Simulation summary

| formula | theory | remark | adatom migration barrier for hopping in the most favourable direction [eV] |
|---|---|---|---|
| isolated Co adatom on Ta(110) with 25% Zr in the top layer | DFT-PBEsol | not checked against measurements; functionals disagree on its spin; the added element's arrangement is assumed | 1.086 |
| Al monomer on Os(0001) | DFT-PBEsol | the same calculation in r2SCAN+rVV10 missed its lab check on barriers | 0.246 |
| a single Ni adatom on W(110) under 3% of biaxial compression | r²SCAN+rVV10 | not checked against measurements | 0.516 |
| a single Fe adatom on monolayer WS2 | DFT-PBEsol | the same calculation in r2SCAN+rVV10 missed its lab check on barriers | 0.999 |